Computed values

PBEsol on HSE06 geometries gives the aluminum-vacancy pair (Al_Hf–v_O) in o-hafnium dioxide (Pca2₁) (charge +2, spin 1/2, on the O site with 4 Hf at a mean 2.18 Å, about C1 symmetry, nucleus: O with 1 Al at 1.96 Å and 2 Hf at 2.05 to 2.17 Å, 2.38 Å from the atom with the most spin) (remark: the electron may be partly the host's own) an isotropic ¹⁷O hyperfine coupling a of -27.1 MHz, an axial ¹⁷O hyperfine coupling b (A∥ = a + 2b) of -37.7 MHz, a quadrupole coupling eQVzz/h of ¹⁷O of -3.00 MHz and a net spin on the atom (in its Voronoi cell) of 0.241 electrons.

PBEsol on HSE06 geometries gives the fluorine-hafnium pair (F_O–Hf_Al) in alpha-aluminium oxide (R-3c) (charge -1, spin 1/2, about C1 symmetry, nucleus: O with 4 Al at 1.86 to 1.98 Å, 3.28 Å from the atom with the most spin) an isotropic ¹⁷O hyperfine coupling a of -11.6 MHz, an axial ¹⁷O hyperfine coupling b (A∥ = a + 2b) of -1.50 MHz, a quadrupole coupling eQVzz/h of ¹⁷O of 2.28 MHz and a net spin on the atom (in its Voronoi cell) of 0.016 electrons.